Simulation summary

interstitially incorporated Mn in amorphous HfO2, defect charge +2, ensemble average over cells by r2SCAN+rVV10 on r2SCAN geometries (remark: not checked against measurements; a learned potential made the glass) -> migration energy barrier to a distance of 10 Å, referenced to the lowest site 3.02 eV
interstitially incorporated Co in amorphous Zr2Al2O7, defect charge +2, ensemble average over cells by DD-PBE0 on r2SCAN geometries (remark: not checked against measurements; a learned potential made the glass) -> migration energy barrier to a distance of 10 Å, referenced to the lowest site 2.64 eV
interstitially incorporated Co in amorphous LaAlO3, defect charge 0, ensemble average over cells by DD-PBE0 on r2SCAN geometries (remark: not checked against measurements; a learned potential made the glass) -> migration energy barrier to a distance of 10 Å, referenced to the lowest site 1.68 eV
added tungsten atom in amorphous SiOₓ at x = 1.5, defect charge +1, ensemble average over cells by r2SCAN+rVV10 on r2SCAN geometries (remark: not checked against measurements; the glass is a bond-switching model; an electronic state is unsure) -> migration energy barrier to a distance of 10 Å, referenced to the lowest site 2.74 eV
interstitially incorporated Ru in amorphous Ge2As3Se5, defect charge 0, ensemble average over cells by PBEsol on r2SCAN geometries (remark: not checked against measurements; a learned potential made the glass; the guest binds to a flaw of the glass in some cells; the glass settles at the lowest site, which raises the barrier; a lower path may be missing) -> migration energy barrier to a distance of 10 Å, referenced to the lowest site 2.27 eV
interstitial Ni atom in a-SiO2 with an OH:Si ratio of 1:6, defect charge +1, ensemble average over cells by r2SCAN (remark: not checked against measurements; the glass is a bond-switching model) -> migration energy barrier to a distance of 10 Å, referenced to the lowest site 1.00 eV
interstitially incorporated Zn in amorphous SnO2, defect charge +2, ensemble average over cells by DD-PBE0 on r2SCAN geometries (remark: not checked against measurements; a learned potential made the glass; may be too low, as a lower state was found) -> migration energy barrier to a distance of 10 Å, referenced to the lowest site 2.47 eV
an extra Ni atom in amorphous HfAl2O5, charge 0, mean over cells by HSE06 on r2SCAN geometries (remark: not checked against measurements; a learned potential made the glass; an electronic state is unsure) -> migration energy barrier to a distance of 10 Å, referenced to the lowest site 1.92 eV
single Cd impurity in porous organosilicate glass (SiCOH) with methyl groups numbering two-thirds of the Si atoms, defect charge 0, ensemble average over cells by r2SCAN+rVV10 on r2SCAN geometries (remark: not checked against measurements; the glass is a bond-switching model) -> migration energy barrier to a distance of 10 Å, referenced to the lowest site 0.13 eV
interstitially incorporated Mg in amorphous Si4O5N2, defect charge 0, ensemble average over cells by r2SCAN (remark: not checked against measurements; a learned potential made the glass; a lower path may be missing) -> migration energy barrier to a distance of 10 Å, referenced to the lowest site 2.53 eV
interstitially incorporated K in amorphous TeO2, defect charge +1, ensemble average over cells by r2SCAN+rVV10 on r2SCAN geometries (remark: not checked against measurements; a learned potential made the glass; a lower path may be missing) -> migration energy barrier to a distance of 10 Å, referenced to the lowest site 1.83 eV
an extra Ca atom in amorphous Ga2O3, charge +2, mean over cells by HSE06 on r2SCAN geometries (remark: not checked against measurements; a learned potential made the glass; a lower path may be missing) -> migration energy barrier to a distance of 10 Å, referenced to the lowest site 3.37 eV